{"compound": "ordered Cd0.75Zn0.25Te0.5Se0.5", "space_group": "P1, No. 1", "method": "DFT-PBEsol", "volume [A^3/atom]": 29.4}
{"compound": "ordered Hf2Zr0.5Ti0.5N2O3", "space_group": "Cm, No. 8", "system": "at 2 GPa", "method": "DFT-HSE06", "calculated smallest direct gap [eV]": 3.715, "median optical transition energy E_med [eV]": 8.423}
{"compound": "Sc3FeN", "space_group": "Pm-3m, No. 221", "method": "LDA+SOC", "magnetization M [μ_B/atom]": 0.18}
{"compound": "C2H4N4", "space_group": "P21/c, No. 14", "system": "at 1.5 GPa", "method": "HSE06+D3(BJ)", "calculated smallest direct gap [eV]": 6.357, "hole effective mass mh* harmonically averaged over directions [m_e]": 6.022}